Calculated properties

- Fe$_2$Pt$_2$Ni$_3$ (space group C2/m, #12): PBEsol+DMFT largest long-lived d-shell local moment in the paramagnetic state 2.451 μ_B, maximum equal-time d-shell moment 2.723 μ_B
- TiVO$_4$ (space group I4$_1$md, #109): PBEsol+DMFT largest long-lived d-shell local moment in the paramagnetic state 0.775 μ_B, maximum equal-time d-shell moment 1.573 μ_B, ratio of the quasiparticle effective mass to the band mass 2.293
- FeCo$_2$Ga (space group Fm-3m, #225): PBEsol+DMFT largest long-lived d-shell local moment in the paramagnetic state 2.582 μ_B, maximum equal-time d-shell moment 2.788 μ_B
- MnFe$_6$Al$_5$, slab cut parallel to the (010) plane, thickness ≈ 12 Å, indexed as {110} in the underlying cubic cell: PBEsol+DMFT largest long-lived d-shell local moment in the paramagnetic state 2.206 μ_B, maximum equal-time d-shell moment 2.742 μ_B